r2SCAN+rVV10 gives Na$_3$Ho$_2$ScSe$_6$ (C2/m, No. 12) an electron effective mass of 0.60 m_e.